crystal; symmetry; method; Debye temperature from elastic constants [K]
Li4RaSb2; R-3m; PBEsol; 247.8
tetragonal ZnAgAu₂; P4/mmm; PBEsol; 175.1
monoclinic Mg₄PbTe₂Se₃; Cm; r²SCAN; 162.1
Al2In2NAsSb2; Fmm2; PBEsol; 251.2
monoclinic Nb₅TaN₃; Cm; PBEsol; 539.6
trigonal Ga₂InN₂As; P3m1; PBEsol; 348.6
cubic Zn₂AgZr; Fm3̄m; PBEsol; 306.3
MgZn3STe3; Pm; PBEsol; 230.4
rhombohedral Pb₂TlKBr₆; R3; rev-vdW-DF2; 82.75
BaSrIn; F-43m; PBEsol; 140.5
tetragonal TiHf₂Mg; P4/mmm; PBEsol; 267.1
Ti4AuAg; Cmmm; HSE06; 372.1
tetragonal Al₂RhRu; P4/mmm; BEEF-vdW; 524.7
tetragonal ordered CsLiTe₀.₇₅S₀.₂₅; I4mm; PBEsol; 161.7
monoclinic ordered Zn₀.₄Hg₀.₆S₀.₂Te₀.₈; Cm; MACE-MPA-0 (machine-learned potential); 163.7
tetragonal HfBa₂Se₄; I4/mmm; PBEsol+D3(BJ); 224.2